First-principles data

A surface Hf atom (bonded to 6 O, and to S of the adsorbate; 1.6 Å below the adsorbate-free surface's top heavy atom) beside intact adsorbed thiophene on OH-terminated m-HfO$_2$($\bar{1}$11) (terminal OH: 2.3 nm⁻², bridging OH: 2.3 nm⁻²) (surface concentration Γ = 0.76 nm⁻²) was studied in r²SCAN ΔSCF on r²SCAN+rVV10 geometries (remark: its lab check passed, but had no case like this; less sure for a transition metal in a compound), where its Hf 4f7/2 binding energy shift relative to the substrate peak equals 0.20 eV, its initial-state Hf 4f7/2 chemical shift referenced to the substrate signal equals 0.18 eV and its ΔBE_final(Hf 4f7/2) vs. substrate peak equals 0.02 eV.